When the (11-20) surface of CaYPd4Al2 (space group P-6m2) (8.6 Å film) is calculated with HSE06 hybrid DFT, the theoretical energy band gap is 0.00 eV.

We ran TM on the neutral Sr vacancy in SrNbO₃ (space group I4/mcm) (simulation box of 40 atoms) and found that its average DOS within approximately ±0.4 eV of the Fermi level is 0.242 states/eV per atom.

When RbTiSe₂ (space group C2/c) is calculated with GGA-PBEsol, the K0 is 16 GPa.

We ran GGA-PBEsol on the neutral Ba vacancy (site 2 of 2) in Ba₃Ti₂PbO₉ (space group P-3m1) (pure-element reservoirs, 30-atom supercell) (remark: doubtful: the cell isn't fully relaxed) and found that its formation energy E_f is 9.04 eV.

We ran GGA-PBEsol on Se substituting for Br (5-fold site) in K2NiBr5 (space group P4/mmm) (1 in 20) and found that its average DOS within approximately ±0.4 eV of the Fermi level is 0.305 states/eV per atom, its spin polarization P close to the Fermi level is -8.98 % and its largest local magnetic moment (spin contribution) is 0.409 μB.

We ran GGA-PBEsol on BaAg₅Zn₂ (space group Immm) and found that its formation energy per atom is -0.08 eV per atom.

When a Ga-on-Hg substitution in CsRbCdHgSb₂ (space group P3m1) (1/4 substitution) is calculated with HSE06 hybrid DFT (remark: doubtful: a missing or small moment may come from starting with too little spin, or none), the net spin magnetisation per cell is 0.000 μB and the largest local magnetic moment (spin contribution) is 0.000 μB.

When LaRuIrP2 (space group I-4m2) is calculated with r2SCAN meta-GGA, the average DOS within approximately ±0.4 eV of the Fermi level is 0.436 states/eV per atom.

We ran HSE06 hybrid DFT on a neutral Zn-on-Mg antisite (site 2 of 2) in Mg₂Zn₄S₅Se (space group Cm) (simulation box of 36 atoms) and found that its mean outward relaxation of the nearest neighbours around the defect is -0.071 angstrom and its displacement d_max of the most displaced host atom is 0.072 angstrom.

We ran DFT-LDA on Mg₃Zn₂SSe₄ (space group C2) and found that its average volume per atom is 23.8 Å^3/atom.

When a Be-on-Mn substitution in manganese aluminum (MnAl) (space group Pm-3m) (25% Be substitution) is calculated with HISS, the average DOS within approximately ±0.4 eV of the Fermi level is 0.232 states/eV per atom, the spin polarization P close to the Fermi level is -27.49 %, the net spin magnetisation per cell is 10.36 μB and the largest local magnetic moment (spin contribution) is 3.855 μB.

We ran GGA-PBEsol on ordered Cd₀.₆Zn₀.₄S(100) (space group C2) (17.9 Å thick film) and found that its surface energy is 0.87 J/m².

When a Ga-on-Ni substitution in Ba₃NiO₄ (space group R-3c) (1/4 substitution) is calculated with r2SCAN+rVV10, the net spin magnetisation per cell is 5 μB and the largest local magnetic moment (spin contribution) is 1.307 μB.

When Fe₂RuB₃ (space group R32) is calculated with SCAN+rVV10, the average volume per atom is 8.7 Å^3/atom.

We ran r2SCAN+rVV10 on Cs₂ScAgF₆ (space group Fm-3m) and found that its formation energy per atom is -3.26 eV per atom.

When Sr₆Sb₃O₂(101) (space group I4/mmm) (9.7 Å thick film) is calculated with MACE-MPA-0 (machine-learned potential), the surface energy is 0.57 J/m².

We ran HSE06 hybrid DFT on the (110) face of lanthanum dititanate (La₂Ti₂O₇) (space group C2/m) (17.3 Å thick film) and found that its theoretical energy band gap is 5.48 eV. Measurements on bulk La2Ti2O7 (monoclinic perovskite, P21) find a band gap of 3.8 eV.

We ran vdW-DF3-opt1 on a neutral Al-on-La antisite in La2Rh4AlGe3 (space group P-4m2) (40-atom cell) and found that its average DOS within approximately ±0.4 eV of the Fermi level is 0.576 states/eV per atom.

When Heusler ScPd₂Al(110) (11.1 Å thick film) is calculated with vdW-DF-cx (remark: doubtful: it includes the strain energy of another functional's geometry), the surface energy is 1.68 J/m².

We ran N12 on BaAu₂(110) (space group I4₁/amd) (9.4 Å thick film) (remark: doubtful) and found that its average DOS within approximately ±0.2 eV of the Fermi level is 0.365 states/eV per atom.

When LaAu₂GaSi (space group P4/nmm) is calculated with OFR2, the average DOS within approximately ±0.4 eV of the Fermi level is 0.374 states/eV per atom.

When HfNb₃CN₂(010) (space group Imm2) (11.1 Å thick film) is calculated with GGA-PBEsol, the vacuum work function is 3.35 eV.

When a Sn-on-Zn substitution in zinc telluride (ZnTe) (space group P6₄22) (1/12 substitution) is calculated with r2SCAN+rVV10, the substitution energy is 1.16 eV.

When SrSbO₃ (space group C2/m) is calculated with LAK (remark: doubtful: it includes the strain energy of another functional's geometry), the formation energy per atom is -2.28 eV per atom.

We ran HSE06 hybrid DFT on Zr₃GaSe (space group Cmcm) and found that its average DOS within approximately ±0.4 eV of the Fermi level is 0.472 states/eV per atom.

We ran rigid-ion Morse (force field) on BaSrSn₃O₈ (space group Cm) and found that its Voigt–Reuss–Hill shear modulus is 36.69 GPa, its aggregate Young's modulus Y (VRH) is 97.05 GPa, its highest phonon frequency at q = 0 for the cell used in the calculation is 745.1 cm-1, its Hill-averaged Poisson ratio is 0.323, its longitudinal wave speed cL in a polycrystal is 4.942 km s⁻¹ and its isotropic aggregate VS is 2.529 km s⁻¹.

When CuClI (space group P-1) is calculated with GGA-PBEsol, the formation energy per atom is -0.44 eV per atom.

We ran HSE06 hybrid DFT on LiCu₃TiTe₄ (space group P-43m) and found that its 50th-percentile optical transition energy is 4.681 eV.

When LuTlS₂(11-20) (space group R-3m) (7.7 Å thick film) is calculated with r2SCAN meta-GGA, the ionisation energy is 5.08 eV.

We ran r2SCAN meta-GGA on the neutral Ti vacancy (site 4 of 5) in Zr₂Ti₆Si₇Ge (space group Cm) (simulation box of 32 atoms) and found that its mean outward relaxation of the nearest neighbours around the defect is -0.050 angstrom and its displacement d_max of the most displaced host atom is 0.077 angstrom.

We ran r2SCAN meta-GGA on a neutral Sn-on-Te antisite (next to 6 Sn) in Sn₄Ge₂S₃Te₃ (space group Pm) (simulation box of 24 atoms) and found that its mean outward relaxation of the nearest neighbours around the defect is -0.111 angstrom and its displacement d_max of the most displaced host atom is 0.313 angstrom.

When SrFeRhP₂ (space group I-4m2) is calculated with HSE06 hybrid DFT, the theoretical energy band gap is 0.00 eV.